compound & symmetry & system & theory & strain normal to the (0001) plane [%] \\
\hline
hexagonal Ga$_2$GeRb$_2$Si & P$\bar{6}$m2, hexagonal & +1% biaxial strain in the (0001) plane & DFT-HSE06 & -0.178 \\